DFT results

Q: What does r2SCAN+rVV10+SOC give for the (010) surface of RbInP (C2/m) (10.4 Å film)?
A: The ionisation energy is 2.83 eV.

Q: What does r2SCAN+rVV10 give for the (11-20) surface of GaAl3N2P2 (P3m1) (3.5 Å film)?
A: The ionisation energy is 6.05 eV.

Q: What does HSE06 hybrid DFT give for the barium zinc oxysulfide(100) surface (Pca21) (6.2 Å film)?
A: The ionisation energy is 4.80 eV.

Q: What does DFT (PBEsol) give for a (10-11)-oriented slab of silica (about 14 Å thick)?
A: The ionisation energy is 7.00 eV.

Q: What does DFT (PBEsol) give for the MgCd2Te3(010) surface (Cc) (13.7 Å film)?
A: The ionisation energy is 5.43 eV.

Q: What does vdW-DF-C09 give for the Na2CrF4(010) surface (P21/c) (4.7 Å film)?
A: The ionisation energy is 3.17 eV.

Q: What does DFT-LDA give for a 2D sheet of NbSe2Br2 (C2/m) (1 layer)?
A: The ionisation energy is 5.40 eV.

Task: estimate the DFT (PBEsol) result for the (11-20) surface of CaLaAsSe (R3m) (10.7 Å film).
Answer: ionisation energy 3.69 eV

Task: estimate the HSE06 hybrid DFT result for the V2Ti2O7(010) surface (P-1) (15.0 Å film) (remark: doubtful: the cells may be in different spin or electronic states, so their differences needn't come from the stated change).
Answer: ionisation energy 6.63 eV

Q: What does HSE06 hybrid DFT give for the InAlAsSb(110) surface (Pmn21) (11.2 Å film)?
A: The ionisation energy is 5.32 eV.

Task: estimate the HSE06 hybrid DFT result for the SrAs(11-20) surface (P-6m2) (9.6 Å film) (remark: doubtful: this k-mesh is coarse for a metal).
Answer: ionisation energy 2.53 eV

Q: What does DFT (PBEsol) give for the BaV2F6(10-11) surface (P-31m) (14.3 Å film) (remark: not the ground state)?
A: The ionisation energy is 2.49 eV.

Q: What does r2SCAN meta-GGA give for the Hg3Zn2Te5(100) surface (C2) (10.0 Å film)?
A: The ionisation energy is 5.49 eV.

Task: estimate the HSE03 result for the (010) surface of Sc2Se3 (P21/m) (9.5 Å film).
Answer: ionisation energy 6.10 eV

Task: estimate the HSE06 hybrid DFT result for the monoclinic hafnium oxide(110) surface (P21/c) (10.8 Å film).
Answer: ionisation energy 6.82 eV

Task: estimate the revTPSS result for the In2Al3P5(11-20) surface (R3m) (6.0 Å film).
Answer: ionisation energy 5.53 eV